DFT results

cobalt manganese gallium oxide CoMnGaO$_{4}$ in P4$_{1}$22, #91 by r2SCAN meta-GGA -> mean spins with what they induce (Co) 2.96 μB, mean spins with what they induce (Mn) 3.95 μB